Computed values

| formula | space group | case | method | remark | result |
|---|---|---|---|---|---|
| orthorhombic GeSiO4 | Cmmm | [100] axis strained uniaxially by -1% | DFT (PBE) | without LO-TO splitting | highest optical phonon frequency at Γ 856 cm-1 |
| high-temperature clinoenstatite (MgSiO3) | C2/c | [010] axis strained uniaxially by +2% | PET-OMAD-S (machine-learned potential) | - | strain-induced change in total energy 1.571 meV atom⁻¹; stress along the uniaxial loading direction (positive for tension) 2.307 GPa |
| rhombohedral Ca3Zn2O5 | R-3m | - | DFT-LDA | - | theoretical electronic band gap 3.10 eV |
| GaAlN2 | P3m1 | +1.5% biaxial strain in the (11-20) plane | PET-OMat-S (machine-learned potential) | - | cell volume per atom 11.4 Å³ per atom |
| trigonal Hf8Al2C3N3 | P3m1 | - | DFT (PBE) | - | cell volume per atom 14.2 Å³ per atom |
| rhombohedral SbBiSe2Te | R3m | - | r²SCAN+D3(BJ) | - | minimum optical phonon frequency ω_min at the Γ point (imaginary modes negative) 40.82 cm-1 |
| W3MoS7Te | - | nanosheet, both in-plane lattice constants changed by +2.4% | revTPSS | doubtful | electron affinity (EA) 4.12 eV |
| rhombohedral Mg2PCl | R3m | - | DFT-LDA | doubtful: it relaxed to a cell whose proportions differ from the given one's by over 8% | cell volume per atom 23.8 Å³ per atom |